Calculated properties

When polar orthorhombic (Pca21) HfO2 with Ca on 6.25% of the cation sites and compensating vacancies on 3.12% of the O sites (stress-free, one quasi-random Hf30Ca2O62 cell, uniform polarization reversal with oxygen crossing the cation planes, through Pbcm) is calculated with r2SCAN+rVV10, the mean anion displacement relative to the cations is 0.697 Å and the effective charge per anion over the polarization reversal path is -2.00 e. We ran optB88-vdW//r2SCAN+rVV10 on the reaction RuCpEt(CO)2 → C9H9O2Ru* + H* (by C-H scission; RuCpEt(CO)2 = dicarbonyl(cyclopentadienyl)(ethyl)ruthenium) at a full inhibitor layer of acetylacetone (enol) (bound by Hacac → C5H7O2* + ½ H2; 2.5 per nm²) on pristine Ru(0001) (1.57 nm² cell) (remark: not checked against measurements; the inhibitors move aside, over an unknown barrier) and found that its apparent barrier (transition state vs. separated reactants) is 0.35 eV, its ΔE‡ (from the adsorbed state) is 1.29 eV, its increase in TS energy caused by the inhibitor, relative to the uninhibited surface, each at its best site is 2.58 eV and its final-state energy with products adsorbed, relative to reactants at infinite separation is -0.15 eV. We ran B2GP-PLYP-D3(BJ)//ωB97X-D3(BJ) on the gas-phase dissociative ionization e⁻ + MoCpCl(CO) → MoCl(CO) + Cp⁺ + 2 e⁻ (remark: not checked against measurements) and found that its thermochemical reaction threshold ΔE(0 K) is 12.29 eV. When MoO2Cl2 adsorbed on a full inhibitor layer of phenol (bound by phenol → C6H5O* + ½ H2; 2.6 per nm²), less one molecule per cell, on pristine Mo(110) (1.54 nm² cell, gas at 10 Pa) is calculated with transition-state theory on optB88-vdW//r2SCAN+rVV10 (remark: not checked against measurements; with estimated vibrations), the log10 θ_mol,eq (fractional, non-reactive) at 400 °C is 0.0. We ran RPBE//rev-vdW-DF2 on the reaction Ir(acac)3* → Ir(CH3C(O)CC(CH3)O)(acac)2* + H* on Ir(111) precovered with 23.6 B per nm² (1.61 nm² cell, acac: acetylacetonate) (remark: the search may have missed a lower arrangement of the layer) and found that its forward barrier Ea,fwd, referenced to the adsorbed reactant is 1.19 eV and its energy of the activated complex relative to the reactant in the gas phase is 1.23 eV. When a V_Al center in α-aluminium oxide (net spin 1 μB at charge -2 and 0 μB at charge -3) is calculated with r2SCAN + one-dimensional multiphonon theory with HSE06 coupling (remark: less sure for a partly filled level; from an extrapolated curve; near or past the s-wave limit, so it only shows fast capture; depends on where the coupling is taken; such values missed their lab check badly, and real capture can be far faster), the direct MPE hole capture cross section at room temperature (initial charge -3) is 6.2e-15 cm². When a Tiᵢ center in monoclinic hafnium dioxide (No. 14) (net spin 1 μB at charge +1 and 0 μB at charge 0) is calculated with HISS (remark: the spin is unsure; such values missed their lab check), the E(q = +1, Req of q = 0) − E(q = +1, Req of q = +1) is 0.97 eV, the Huang–Rhys factor in charge state +1, starting from the geometry of charge state 0 is 29, the ħΩ (charge +1, +1/0 configuration coordinate) is 27 meV, the E(q = 0, Req of q = +1) − E(q = 0, Req of q = 0) is 0.82 eV, the Huang–Rhys factor in charge state 0, starting from the geometry of charge state +1 is 24 and the ħΩ (charge 0, +1/0 configuration coordinate) is 26 meV. When MoO2Cl2 adsorbed on a full inhibitor layer of (diethylamino)trimethylsilane (bound by SiMe3(NEt2) + H* → SiC3H9* + C4H11N; 2.8 per nm²) on amorphous SiO₂ film surface with an areal OH density of 4.1/nm² (1.45 nm² cell, gas at 10 Pa) is calculated with transition-state theory on rev-vdW-DF2//r2SCAN+rVV10 (remark: not checked against measurements; one patch of a glass that a learned potential made; the slab has a lower form; with estimated vibrations), the log10 θ_mol,eq (fractional, non-reactive) at 400 °C is -10.5. We ran r2SCAN+rVV10//rev-vdW-DF2 on surface-bound Al(CH₃)I₂ on aluminum-terminated Al₃Ta(110) (remark: the same calculation in rev-vdW-DF2 missed its lab check) and found that its E_ads (negative if bound) is -2.31 eV and its ΔEf [Al(s), CH₄(g), HI(g), H₂(g) reference] is -3.63 eV. We ran scalar-relativistic PBE0 on a free pair of neutral chromium and silver atoms (lowest electronic state found, relative to the separate atoms) (remark: not checked against measurements) and found that its interaction potential at an internuclear distance of 0.6 Å is 1016.1 eV, its interaction potential at an internuclear distance of 0.7 Å is 563.1 eV, its interaction potential at an internuclear distance of 0.8 Å is 328.7 eV, its interaction potential at an internuclear distance of 0.9 Å is 201.2 eV, its interaction potential at an internuclear distance of 1 Å is 127.2 eV and its interaction potential at an internuclear distance of 1.1 Å is 82.26 eV. When an O atom (neighbours Zn at 1.94 Å (which has 3 O), Zn at 2.06 Å (3 O), In at 2.20 Å (5 O), In at 2.21 Å (5 O); 2.78 Å from the defect) at an O vacancy (charge +2; the missing O was bonded to 1 In and 3 Zn; nearest metals In at 2.0 Å, Zn at 2.0 Å, Zn at 2.3 Å, Zn at 3.1 Å and Zn at 3.2 Å) in low-density amorphous structure of InGaZnO₄ at 4.75 grams per cubic centimetre is calculated with r2SCAN with half a core hole (remark: such values missed their lab check; a learned potential made the glass), the O K-edge onset energy relative to that of the same atom in the defect-free cell is 0.28 eV and the O K-edge NEXAFS centroid shift referenced to the same atom without the defect is 0.07 eV. When the gas-phase dissociative ionization e⁻ + MgCl(NMe2) → MgCl⁺ + NMe2 + 2 e⁻ is calculated with CCSD(T)//ωB97X-D3(BJ) (remark: not checked against measurements), the thermochemical reaction threshold ΔE(0 K) is 10.64 eV. When Ag_2 on bare Si(100)-p(2×2) with tilted (buckled) dimers (lowest form found, unreacted with the surface) is calculated with rev-vdW-DF2 (remark: the same calculation in r2SCAN+rVV10 missed its lab check; may include a change of the surface itself), the average adatom–adatom binding energy per atom of the cluster, isolated-adatom reference (positive = attractive) is 0.09 eV, the energy to remove one atom from the cluster as an isolated adatom is 0.17 eV, the formation energy per atom with respect to bulk metal is 0.29 eV and the Eb/n relative to isolated gas-phase atoms (positive = bound) is 2.48 eV. When H_i defect in amorphous In-Ga-Zn oxide, cation ratio In:Ga:Zn = 1:4:1 (174-atom sample no. 3, Fermi level at the conduction band minimum, against ½H2) is calculated with HISS (remark: a learned potential made the glass; not checked against measurements; includes a lasting rearrangement of the glass), the formation energy E_f at the most favorable site for OH with two neighboring trapped electrons at charge -1 is -0.28 eV. When the reaction C3H9OSi* + H2 → C3H10OSi + H* at a full inhibitor layer of (dimethylamino)trimethylsilane (bound by SiMe3(NMe2) + H* → SiC3H9* + C2H7N; 2.7 per nm²) on amorphous MoO₃, OH coverage 4.1 nm⁻² (native MoOx model) (1.46 nm² cell, gas at 10 Pa) is calculated with transition-state theory on HSE06-D3(BJ)//r2SCAN+rVV10 (remark: r2SCAN+rVV10 missed its lab check on layers' densities and losses; a higher saddle may lie on the way; one patch of a glass that a learned potential made; the loss may only thin the layer), the lg(r_net / s⁻¹) per site, competing pathways excluded, T = 150 °C is -10.3, the lg(r_net / s⁻¹) per site, competing pathways excluded, T = 250 °C is -7.8, the lg(r_net / s⁻¹) per site, competing pathways excluded, T = 350 °C is -6.2 and the lg(r_net / s⁻¹) per site, competing pathways excluded, T = 450 °C is -5.0. When (La, N) co-substituted perovskite SrHfO₃ (1 La on Sr sites and 1 N on O sites per 8 formula units) (lowest arrangement found, stress-free, space group Pm) is calculated with r2SCAN+rVV10 (remark: not checked against measurements), the maximum displacement d_max of O from its ideal site is 0.48 Å and the maximum displacement d_max of N from its ideal site is 0.51 Å. When the band of the rock of OH2 bonded to Al (3 modes per cell) on OH/H₂O-terminated AlN(0001) (3:1 ratio, all surface Al atoms capped) (1.0 nm² cell) is calculated with rev-vdW-DF2 (remark: not checked against measurements; the slab has an unscreened polarization field), the per-cell infrared absorption intensity for light polarized normal to the surface is 16 km/mol. We ran DLPNO-CCSD(T)/CBS//B3LYP-D4 plus ωB97M-V/SMD solvation on the HF-promoted aqueous hydrolysis of the Si-Si bond of SiH₂(SiH₃)-SiH₃ (Si cluster model) (3 further explicit waters, etchant at 1 mol/L, direct path with no adduct) (remark: this method missed its lab check) and found that its Gibbs energy of activation at 25 °C taken as the largest increase from the reactants or any preceding minimum is 155.4 kJ/mol and its log₁₀(k_TST/s⁻¹) per bond (25 °C, [etchant] = 1 M) is -14.4. When N_O-Gaᵢ in β-gallia (No. 12) (charge +2, at a 3-fold site of O and a 4-fold site of Ga, C1 but nearly Cs symmetry, local vibrational mode: the only one, mainly a stretch of Ga-N) is calculated with RPBE at r2SCAN's lattice (remark: its lab check passed, but had no case like this), the harmonic vibrational wavenumber is 847 cm⁻¹. We ran DFT-r2SCAN on an O atom (bonded to 1 In and 2 Ga; 3.22 Å from the defect) at an O vacancy (charge +2; the missing O was bonded to 4 Ga; nearest metals Ga at 2.1 Å, Ga at 2.1 Å, Ga at 2.1 Å, Ga at 2.2 Å and Ga at 3.3 Å) in a-In-Ga-O (cation ratio In:Ga = 1:2) (remark: such values missed their lab check; a learned potential made the glass) and found that its nuclear quadrupole coupling constant C_Q of ¹⁷O is 4.57 MHz and its ηQ is 0.26. We ran ωB97M-V//ωB97X-D3(BJ) on the gas-phase ion-pair formation e⁻ + Si(NEtMe)(OMe)2 → Si(NEtMe)(OMe)⁺ + OCH3⁻ + e⁻ (remark: not checked against measurements) and found that its thermochemical reaction threshold ΔE(0 K) is 9.09 eV. When perovskite SrHfO3 ((110) film at 0% biaxial strain, space group P-1, pseudocubic axes a ≤ b) is calculated with DFT (LDA) (remark: the same calculation in PBEsol on the r2SCAN+rVV10 structure missed its lab check), the electronic contribution to the permittivity along a is 4.44, the optical dielectric constant along the b axis is 4.47 and the ε^∞_cc is 4.47. When the reaction SiH3CH3(g) → SiH2CH3* + H* (dissociative adsorption) at the two atoms of one dimer (bare Si and bare Si) on clean Si(001)-(2×1) with one subsurface Ge atom just below the reaction site (2.36 nm² cell) is calculated with transition-state theory on rev-vdW-DF2//r2SCAN+rVV10 (remark: r2SCAN+rVV10 missed its lab check on barriers), the log10 of the reaction rate per free site in s⁻¹ from the gas at 1 Torr and 400 °C is 2.6, the log10 of the reaction rate per free site in s⁻¹ from the gas at 1 Torr and 600 °C is 2.4, the log10 of the reaction rate per free site in s⁻¹ from the gas at 1 Torr and 800 °C is 2.4, the log10 of the reaction rate per free site in s⁻¹ from the gas at 1 Torr and 1000 °C is 2.4, the log10 k (s⁻¹) for barrier crossing from the adsorbed state, 400 °C is 9.5 and the log10 k (s⁻¹) for barrier crossing from the adsorbed state, 600 °C is 10.2. We ran HISS on an N vacancy with added O near the interface of Al2O3 on GaN(0001) (1.5 Å into the GaN from interface 1, the Ga face, (0001), of GaN against Al2O3) (remark: one site in one model; the defect moves or rebonds away from this site; includes a wider rearrangement of the stack; not checked against measurements) and found that its energy of reaction for passivation, with the atomic chemical potential fixed by O₂ molecules and EF at the centre of the GaN band gap (negative if energy is released) is -4.34 eV and its passivation reaction energy (negative if exothermic) from H2O, releasing H2 (Fermi level at mid-gap of GaN) is -1.58 eV.